Calculated properties

According to DFT-PBEsol, theta-alumina(100) (11.5 Å thin film) has a conduction band minimum below the vacuum level of 2.66 eV. Experiment gives Al2O3 (phase not stated) an electron affinity of 1 eV.
According to vdW-DF-C09, rutile hafnium oxide(001) (6.4 Å thin film) has a conduction band minimum below the vacuum level of 2.09 eV. In the lab, HfO2 (phase not stated) shows an electron affinity of 2.7 eV.
According to DFT-PBEsol, a sheet of 6H-cadmium iodide in No. 164 (3L) has a conduction band minimum below the vacuum level of 4.14 eV.
According to hybrid DFT (HSE06), the (10-10) surface of KSnAs in P63mc (3.6 Å film) has a conduction band minimum below the vacuum level of 3.44 eV.
At the PBE+D3(BJ) level, a sheet of antimony selenide in No. 62 (1-layer-thick film) shows a conduction band minimum below the vacuum level of 4.36 eV. When Sb2Se3 (Pnma) is measured, the electron affinity is 4.15 eV.
At the PW91 level, zinc blende Si0.5Ge0.5(110) (6.0 Å slab, dangling bonds saturated with H) shows a conduction band minimum below the vacuum level of 3.05 eV.
At the revPBE+D3 level, 6H-zinc sulfide(10-10) in No. 186 (7.5 Å thin film) shows a conduction band minimum below the vacuum level of 3.71 eV. Experimentally, ZnS (cubic, F-43m) has an electron affinity of 3.9 eV (298 K).
According to DFT-PBE, LiBaBi(10-10) in No. 189 (21.8 Å thin film) has a conduction band minimum below the vacuum level of 2.15 eV.
According to HSE06+D3(BJ)-ATM, a sheet of hafnium diselenide has a conduction band minimum below the vacuum level of 4.82 eV.
According to HSE06@PBE, a sheet of boron oxide in No. 167 (2L) has a conduction band minimum below the vacuum level of 1.58 eV.
At the DFT-PBEsol level, the (11-20) surface of InBNAs in R3m (6.9 Å film) shows a conduction band minimum below the vacuum level of 4.47 eV.
According to DFT-PBE, the (0001) surface of ilmenite NiTiO3 in R-3 (9.2 Å film) has a conduction band minimum below the vacuum level of 4.83 eV.
According to hybrid DFT (HSE06), the (100) face of titanium dioxide(B) (17.3 Å thin film) has a conduction band minimum below the vacuum level of 4.06 eV. Measurements on TiO2 (rutile, P42/mnm) find an electron affinity of 4 eV.
At the DFT (r2SCAN) level, ordered Cs0.5Rb0.5Cl(10-10) in No. 164 (16.0 Å thin film) shows a conduction band minimum below the vacuum level of 1.31 eV.
At the HSE03 level, thallium monoselenide(101) in No. 140 (10.3 Å thin film) (remark: doubtful: the cells may differ in a second way, such as a distortion that only some of them made, so their differences needn't come from the stated change) shows a conduction band minimum below the vacuum level of 4.26 eV.
At the DFT-PBE level, the (100) surface of GeSi5 in I-4m2 (7.8 Å film, hydrogen-capped) shows a conduction band minimum below the vacuum level of 3.50 eV.
At the HSE06@PBE level, a sheet of ordered W0.5Mo0.5SSe in No. 6 (2L) shows a conduction band minimum below the vacuum level of 3.67 eV.
At the DFT (r2SCAN) level, ordered PbSn2Se1.5Te1.5(110) in No. 10 (7.6 Å thin film) shows a conduction band minimum below the vacuum level of 4.30 eV.
According to HSE06@PBE, KO3Br(11-20) in No. 160 (9.1 Å thin film) has a conduction band minimum below the vacuum level of 1.84 eV.
According to DFT (r2SCAN), a sheet of Si2Ge2H has a conduction band minimum below the vacuum level of 3.56 eV.
According to DFT (r2SCAN), Al4GeO8(001) in No. 12 (7.6 Å thin film) has a conduction band minimum below the vacuum level of 4.68 eV.
According to DFT (LDA), SiGeN2O(100) in No. 4 (9.5 Å thin film) has a conduction band minimum below the vacuum level of 3.99 eV.
At the DFT-PBEsol level, ordered Hg0.5Zn0.5S(11-20) in No. 156 (5.9 Å thin film) shows a conduction band minimum below the vacuum level of 4.16 eV.
According to DFT-PBE, PbSnO2(11-20) in No. 160 (7.6 Å thin film) has a conduction band minimum below the vacuum level of 3.22 eV.